Computed values

| crystal | symmetry | system | functional | remark | result |
|---|---|---|---|---|---|
| La-Au-In compound LaAuIn | P-62m | r2SCAN structure | r2SCAN + SOC + Boltzmann transport with a constant mean free path | not checked against measurements | transverse orbital magnetoresistance Δρ/ρ (averaged over three axes, with field times mean free path at 100 T nm) 0.71 %; transverse orbital magnetoresistance Δρ/ρ (averaged over three axes, with field times mean free path at 1000 T nm) 28 %; longitudinal orbital magnetoresistance Δρ/ρ (averaged over three axes, with field times mean free path at 100 T nm) 0.28 %; longitudinal orbital magnetoresistance Δρ/ρ (averaged over three axes, with field times mean free path at 1000 T nm) 9.1 % |
| Ge (Fd-3m) with B on 1.56% of the Ge sites (6.8×10²⁰ cm⁻³) | - | periodic array of neutral dopants, at the undoped r2SCAN lattice, no spin-orbit coupling, conduction band edge taken at L | r²SCAN | not checked against measurements | Fermi level below the valence band edge 0.322 eV; Fermi level below the conduction band edge 0.743 eV |
| adsorbed SiI3CH2CHCH2 on Si-terminated CoSi2(111) | - | - | detailed balance with unit sticking on r2SCAN+rVV10//rev-vdW-DF2 | the same calculation in rev-vdW-DF2 missed its lab check on binding energies | log10 of the desorption rate constant in s⁻¹ (200 °C) 7.2; log10 of the desorption rate constant in s⁻¹ (300 °C) 9.4; log10 of the desorption rate constant in s⁻¹ (400 °C) 10.9 |
| amorphous SiO2 surface bearing 4.1 OH per square nanometer | - | etch step (*O)3SiF + CHF3(g) → (*O)2SiF2 + *OCHF2 (CHF3 breaking the Si-O back bond), at the Si that starts bonded to F at 1.58, O at 1.60, O at 1.61 and O at 1.63 Å, whose 1.63 Å bond breaks, 1.45 nm² cell | r2SCAN+rVV10 | one patch of a glass that a learned potential made; one site of one small amorphous model; the reference surface relaxed to a lower form; the saddle may be that of another motion; the surface is metastable, as it has a lower form; so low a frequency is only rough | lower bound on the transition state's imaginary frequency 57 cm-1 |